ordered Ta$_{0.5}$Nb$_{0.5}$P in Pc, No. 7, Si$_{\mathrm{P}}$ center (site 2 of 2), 12.5% Si by GGA-PBEsol → cell parameter a 4.713 angstrom, cell length b 4.715 angstrom, lattice constant c 6.103 angstrom, ⟨d⟩ from the doped site to its 6 NNs 2.556 angstrom, change in cell volume per atom 0.762 %
Ca$_2$Si$_3$B in R32, No. 155 by GGA-PBEsol (remark: doubtful: it includes the strain energy of another functional's geometry) → E$_f$ -0.30 eV/atom
B6P in R-3m, S substituting for P, 1 in 4 by rSCAN → total spin magnetic moment of the cell 1 Bohr magnetons, largest single-site spin moment (m$_{max}$) 0.213 Bohr magnetons
ordered Cs$_{0.75}$Rb$_{0.25}$F in Pm$\bar{3}$m, No. 221, neutral V$_{\mathrm{F}}$ center (next to 4 Cs and 2 Rb), 32-atom cell by GGA-PBEsol → total spin magnetic moment of the cell 1 Bohr magnetons, largest single-site spin moment (m$_{max}$) 0.018 Bohr magnetons